DFT results

Crystal; Space group; Theory; Bulk modulus K [GPa]
Pb3Sn3Se2Te4; C2/m; PET-OMAD-S (machine-learned potential); 42
Sc6CuAuAl4; I4/mmm; r2SCAN; 88
Mn3CoIr2Si6; C2/m; MACE-MPA-0 (machine-learned potential); 243
ordered SrHf0.5Zr0.5O3; P4/m; r2SCAN; 164